Q: What does DD-PBE0 on HSE06 geometries give for S on C's site in C [Fd-3m] (charge +1, spin 1/2, about C3v symmetry)?
A: The summed spin population Σρ(C) is 0.64 electrons and the summed spin population Σρ(S) is 0.36 electrons.